DFT results

1. theta-Al2O3 (C2/m, No. 12), vacancy–nitrogen defect pair (Va_Al–N_O), q = +3, 3-coordinate O site, point group Cs: r²SCAN average distance between the defect N atom and 3 neighboring O atoms 1.338 Å, total spin magnetic moment 1 μB
2. β-Ga2O3 (C2/m, No. 12), vacancy–nitrogen defect pair (Va_Ga–N_O), q = +4, 4-coordinate Ga and 4-coordinate O sites, point group C1 (approximately Cs): RPBE at r2SCAN's lattice average distance between the defect N atom and 3 neighboring O atoms 1.266 Å
3. monoclinic HfO2 (P21/c, No. 14), nitrogen–niobium defect pair (N_i–Nb_Hf), C1 geometry, q = +4: HSE06 at r2SCAN's lattice average distance between the defect N atom and 3 neighboring O atoms 1.399 Å